Relaxed structures from a DFT study of a free-standing (001) film of 6 cation layers cut from monoclinic (P21/c) ZrO2; with 3 H2O taken up on each face per 27 Å² cell

They can include metastable forms, forms that only their symmetry keeps from distorting, and reference structures, such as a clean host or a free molecule. Many lattices were held, and may come from another functional. Learned potentials proposed many of the starting structures, and made any amorphous part.

A film (12 H, 30 O and 12 Zr atoms), relaxed in r2SCAN+rVV10:
54
Lattice="5.1297 0 0 0 5.2336 0 0 0 32.2" pbc="T T F"
H 1.751 5.174 7.004
O 2.193 0.64 7.492
H 1.422 1.997 7.451
H 4.109 3.94 7.504
H 4.264 1.374 7.574
O 1.137 2.958 7.629
H 2.015 3.32 7.872
O 3.729 3.767 8.372
O 4.525 1.198 8.484
H 0.468 0.041 8.994
Zr 2.895 0.245 9.495
O 0.933 4.711 9.658
Zr 0.025 2.814 9.794
O 1.843 1.942 10.037
O 3.558 4.003 10.85
O 4.106 1.3 10.977
O 0.687 3.32 11.874
Zr 2.526 2.447 12.033
Zr 4.802 5.033 12.4
O 1.472 0.749 12.587
O 3.216 3.9 13.431
O 3.726 1.375 13.586
O 0.362 4.491 14.397
Zr 2.162 0.226 14.595
Zr 4.392 2.848 15.005
O 1.054 1.868 15.198
O 2.818 3.993 16.014
O 3.327 1.282 16.184
O 5.092 3.406 16.998
Zr 1.754 2.428 17.191
Zr 3.984 5.049 17.603
O 0.653 0.783 17.801
O 2.418 3.897 18.611
O 2.929 1.372 18.766
O 4.673 4.518 19.609
Zr 1.342 0.236 19.797
Zr 3.616 2.822 20.165
O 0.324 1.946 20.325
O 2.034 3.964 21.22
O 2.583 1.26 21.347
O 4.297 3.321 22.161
Zr 0.984 2.446 22.403
O 0.076 0.551 22.54
Zr 3.243 5.016 22.704
H 0.541 5.22 23.203
O 1.613 4.062 23.713
O 2.409 1.492 23.826
H 4.124 1.936 24.326
O 5.002 2.299 24.568
H 1.874 3.884 24.624
H 2.027 1.318 24.693
H 4.715 3.26 24.747
O 3.944 4.617 24.706
H 4.388 0.081 25.196

A film (12 H, 30 O and 12 Zr atoms), relaxed in r2SCAN+rVV10:
54
Lattice="5.1297 0 0 0 5.2336 0 0 0 33.5" pbc="T T F"
H 0.633 3.863 6.991
O 0.345 4.655 7.455
H 3.19 0.737 8.015
H 1.652 0.342 8.097
H 4.943 4.308 8.219
O 2.375 0.883 8.514
H 3.252 3.145 9.178
O 3.905 3.79 9.481
O 4.675 1.218 9.767
H 0.23 0.512 9.913
O 1.206 4.447 10.445
Zr 2.951 0.195 10.705
Zr 0.108 2.875 11.06
O 1.861 1.82 11.278
O 3.644 4.002 12.086
O 4.12 1.285 12.315
O 0.799 3.435 13.044
Zr 2.576 2.42 13.284
Zr 4.8 5.041 13.701
O 1.441 0.825 13.922
O 3.226 3.897 14.693
O 3.727 1.374 14.904
O 0.385 4.449 15.669
Zr 2.158 0.235 15.892
Zr 4.383 2.849 16.311
O 1.025 1.835 16.535
O 2.812 3.99 17.304
O 3.316 1.282 17.495
O 5.088 3.422 18.297
Zr 1.742 2.424 18.5
Zr 3.971 5.05 18.911
O 0.634 0.794 19.125
O 2.407 3.901 19.914
O 2.916 1.374 20.078
O 4.662 4.516 20.918
Zr 1.33 0.239 21.109
Zr 3.604 2.824 21.476
O 0.311 1.946 21.642
O 2.022 3.966 22.529
O 2.571 1.263 22.659
O 4.285 3.325 23.472
Zr 0.971 2.448 23.716
O 0.064 0.553 23.853
Zr 3.231 5.019 24.014
H 0.528 5.221 24.517
O 1.601 4.065 25.024
O 2.398 1.494 25.139
H 4.113 1.938 25.637
O 4.99 2.302 25.877
H 1.864 3.886 25.933
H 2.017 1.32 26.006
O 3.931 4.619 26.017
H 4.703 3.263 26.057
H 4.373 0.082 26.509

A film (12 H, 30 O and 12 Zr atoms), relaxed in r2SCAN+rVV10:
54
Lattice="5.1297 0 0 0 5.2336 0 0 0 34.6" pbc="T T F"
H 0.621 3.904 6.989
O 0.341 4.687 7.474
H 3.212 0.739 8.041
H 1.671 0.357 8.124
H 4.954 4.325 8.242
O 2.4 0.887 8.544
H 3.275 3.146 9.206
O 3.93 3.788 9.509
O 4.698 1.214 9.802
H 0.254 0.508 9.942
O 1.233 4.439 10.461
Zr 2.974 0.191 10.736
Zr 0.133 2.875 11.089
O 1.881 1.81 11.314
O 3.668 3.999 12.117
O 4.143 1.285 12.355
O 0.832 3.446 13.062
Zr 2.599 2.415 13.32
Zr 4.822 5.035 13.735
O 1.455 0.837 13.97
O 3.25 3.892 14.728
O 3.746 1.364 14.953
O 0.423 4.42 15.681
Zr 2.178 0.233 15.934
Zr 4.403 2.852 16.353
O 1.027 1.8 16.601
O 2.831 3.988 17.343
O 3.327 1.285 17.563
O 0.006 3.473 18.297
Zr 1.758 2.419 18.551
Zr 3.981 5.036 18.971
O 0.601 0.858 19.227
O 2.41 3.904 19.956
O 2.906 1.375 20.178
O 4.711 4.411 20.92
Zr 1.335 0.229 21.165
Zr 3.556 2.855 21.595
O 0.175 1.79 21.861
O 1.995 3.973 22.559
O 2.484 1.26 22.783
O 4.272 3.473 23.572
Zr 0.892 2.388 23.806
Zr 3.14 5.067 24.184
O 4.86 0.847 24.496
H 0.703 4.771 25.001
O 1.375 4.047 25.115
O 2.22 1.481 25.307
H 4.742 1.423 26.111
H 1.775 1.4 26.16
O 3.592 4.278 26.399
H 2.683 3.926 26.455
H 4.172 3.498 26.573
O 4.915 1.893 26.97
H 4.42 1.373 27.611

A film (12 H, 30 O and 12 Zr atoms), relaxed in r2SCAN+rVV10:
54
Lattice="5.1297 0 0 0 5.2336 0 0 0 34.4" pbc="T T F"
H 0.651 3.89 7.019
O 0.367 4.673 7.5
H 1.685 0.348 8.146
H 3.226 0.731 8.063
H 4.974 4.312 8.265
O 2.414 0.88 8.565
H 3.288 3.131 9.223
O 3.942 3.774 9.526
O 4.713 1.199 9.821
H 0.269 0.493 9.964
O 1.246 4.425 10.481
Zr 2.988 0.176 10.754
Zr 0.146 2.86 11.106
O 1.895 1.794 11.33
O 3.68 3.98 12.133
O 4.154 1.264 12.37
O 0.843 3.424 13.079
Zr 2.61 2.392 13.335
Zr 4.832 5.012 13.751
O 1.465 0.814 13.984
O 3.259 3.868 14.743
O 3.756 1.34 14.967
O 0.43 4.397 15.698
Zr 2.187 0.208 15.948
Zr 4.412 2.826 16.367
O 1.037 1.778 16.613
O 2.84 3.96 17.355
O 3.336 1.256 17.576
O 0.012 3.443 18.316
Zr 1.768 2.395 18.564
Zr 3.988 5.007 18.984
O 0.611 0.83 19.239
O 2.423 3.878 19.963
O 2.918 1.35 20.187
O 4.714 4.398 20.947
Zr 1.341 0.218 21.176
Zr 3.581 2.814 21.601
O 0.198 1.79 21.868
O 2.005 3.933 22.546
O 2.485 1.219 22.799
O 4.258 3.412 23.62
Zr 0.945 2.459 23.831
Zr 3.061 4.992 24.217
O 4.925 0.784 24.505
H 0.405 0.062 24.81
O 1.478 4.024 25.034
O 2.208 1.447 25.373
H 2.845 2.087 25.714
O 3.713 4.333 26.412
H 1.199 4.463 26.517
H 4.54 4.635 26.872
H 2.982 4.474 27.036
H 1.209 0.619 27.124
O 1.014 4.938 27.381
